First-principles data

We ran r2SCAN on RuFe [P4/mmm] (remark: doubtful: it includes the strain energy of another functional's geometry) and found that its enthalpy of mixing ΔH_mix with respect to pure Fm-3m ruthenium and Fm-3m iron is 53.45 meV per atom. We ran PBEsol on Ru3Fe [Pm-3m] (remark: doubtful) and found that its enthalpy of mixing ΔH_mix with respect to pure Fm-3m ruthenium and Fm-3m iron is 33.69 meV per atom.